Computed values

| crystal | symmetry | functional | result |
|---|---|---|---|
| Cs3MnAs2 | Ibam | r2SCAN+rVV10 | calculated density 4.46 g/cc; E_hull (compound itself excluded from the hull) 81 meV atom⁻¹; E_coh per atom 2.51 eV per atom; N(EF) 0.28 per eV per atom |
| Fe3CoN | Pm-3m | GGA-PBE | volume per atom 10.7 Å³/atom |
| orthorhombic vanadium(II) chloride | Pnnm | r2SCAN+rVV10 | largest local moment 2.43 μB; saturation magnetic polarisation Js 0.00 T; FM stabilisation energy against the most favourable competing order -12.7 meV per magnetic atom |
| tetragonal Zr2Cu | I4/mcm | GGA-PBEsol | intrinsic (phonon-limited) resistivity along the easy transport direction at 300 K 82.78 μΩ cm; resistivity anisotropy ρ_max/ρ_min 1.53; phonon-limited electrical resistivity at 77 K from the Ziman formula 20.93 μΩ cm; phonon-limited temperature coefficient of resistivity α (300 K) 0.35 % per K; Drude relaxation time at 300 K 3.3 fs; Drude plasma frequency ωp from PBEsol 3.74 eV |